Simulation summary

DFT-r2SCAN gives tetragonal RuPt3 in P4/mmm, no. 123 a shear elastic modulus of 109 GPa and a modulus of elasticity of 289 GPa.

DFT-r2SCAN gives Zr5CdPb3 in P63/mcm a shear elastic modulus of 57 GPa and a modulus of elasticity of 145 GPa.

DFT-r2SCAN gives orthorhombic Ti6ON2 in Pnnm, no. 58 a shear elastic modulus of 117 GPa and a modulus of elasticity of 295 GPa.

r2SCAN+rVV10 predicts that trigonal CaMg5Bi4 in P-3m1, no. 164 has a shear elastic modulus of 21 GPa and a modulus of elasticity of 54 GPa.

r2SCAN+rVV10 predicts that monoclinic TlGaSe3 in P21/c, no. 14 has a shear elastic modulus of 7 GPa and a modulus of elasticity of 18 GPa.

DFT-r2SCAN predicts that Ca3Bi2Ge3O12 in Ia-3d has a shear elastic modulus of 40 GPa and a modulus of elasticity of 107 GPa.

r2SCAN+rVV10 predicts that cubic Sc2AgHg in Fm-3m, no. 225 has a shear elastic modulus of 33 GPa and a modulus of elasticity of 88 GPa.

DFT-r2SCAN gives orthorhombic Y4Ir3Ge in Pmm2, no. 25 a shear elastic modulus of 31 GPa and a modulus of elasticity of 85 GPa.

DFT-r2SCAN predicts that cubic MgIn5S8 in F-43m, no. 216 has a shear elastic modulus of 18 GPa and a modulus of elasticity of 49 GPa.

DFT-r2SCAN predicts that orthorhombic BaAu10Pb in Pmmm, no. 47 has a shear elastic modulus of 23 GPa and a modulus of elasticity of 65 GPa.

DFT-r2SCAN gives hexagonal Dy2NiAs2 in P63/mmc, no. 194 a shear elastic modulus of 55 GPa and a modulus of elasticity of 141 GPa.

r2SCAN+rVV10 gives orthorhombic Bi2GeO5 in Pnma, no. 62 a shear elastic modulus of 40 GPa and a modulus of elasticity of 103 GPa.

DFT-r2SCAN predicts that AcPt3 in P63/mmc has a shear elastic modulus of 53 GPa and a modulus of elasticity of 144 GPa.

DFT-r2SCAN gives ZrSn2 in Fddd a shear elastic modulus of 61 GPa and a modulus of elasticity of 151 GPa.

DFT-r2SCAN gives Dy3CuO in Cmcm a shear elastic modulus of 43 GPa and a modulus of elasticity of 111 GPa.

r2SCAN+rVV10 gives In2GeS in Cmcm a shear elastic modulus of 18 GPa and a modulus of elasticity of 48 GPa.

DFT-r2SCAN predicts that cubic Lu3MgC in Pm-3m, no. 221 has a shear elastic modulus of 59 GPa and a modulus of elasticity of 140 GPa.

DFT-r2SCAN gives monoclinic Be5Te3Se2 in C2, no. 5 a shear elastic modulus of 48 GPa and a modulus of elasticity of 115 GPa.

r2SCAN+rVV10 gives trigonal La3Sb2S in P-3m1, no. 164 a shear elastic modulus of 37 GPa and a modulus of elasticity of 92 GPa.

DFT-r2SCAN predicts that tetragonal Ti4NbC4 in I4/m, no. 87 has a shear elastic modulus of 159 GPa and a modulus of elasticity of 384 GPa.

DFT-r2SCAN predicts that rhombohedral CaGeF6 in R-3, no. 148 has a shear elastic modulus of 18 GPa and a modulus of elasticity of 36 GPa.

DFT-r2SCAN gives CaTi2N3 in Immm a shear elastic modulus of 103 GPa and a modulus of elasticity of 259 GPa.

DFT-r2SCAN gives L21 Co2CrAl a shear elastic modulus of 116 GPa and a modulus of elasticity of 295 GPa.

DFT-r2SCAN predicts that orthorhombic Sc5Si2Sb2 in Cmce, no. 64 has a shear elastic modulus of 48 GPa and a modulus of elasticity of 119 GPa.

DFT-r2SCAN gives monoclinic tritin tetraoxide in P21/c, no. 14 a shear elastic modulus of 28 GPa and a modulus of elasticity of 65 GPa.

DFT-r2SCAN gives rhombohedral LiScSeS in R3m, no. 160 a shear elastic modulus of 36 GPa and a modulus of elasticity of 87 GPa.

DFT-PBEsol predicts that La2Te in Pnma has a shear elastic modulus of 20 GPa and a modulus of elasticity of 52 GPa.

DFT-r2SCAN gives monoclinic Y2Al2Ge3 in C2/m, no. 12 a shear elastic modulus of 36 GPa and a modulus of elasticity of 92 GPa.

DFT-r2SCAN predicts that tetragonal Cr2Ru in I4/mmm, no. 139 has a shear elastic modulus of 99 GPa and a modulus of elasticity of 247 GPa.

r2SCAN+U gives monoclinic lithium gadolinium double molybdate in P2/c, no. 13 a shear elastic modulus of 35 GPa and a modulus of elasticity of 92 GPa.

DFT-r2SCAN predicts that tetragonal Ca3YPd4 in P4/mmm, no. 123 has a shear elastic modulus of 28 GPa and a modulus of elasticity of 74 GPa.

DFT-r2SCAN predicts that monoclinic Li3RuO4 in P2/c, no. 13 has a shear elastic modulus of 65 GPa and a modulus of elasticity of 160 GPa.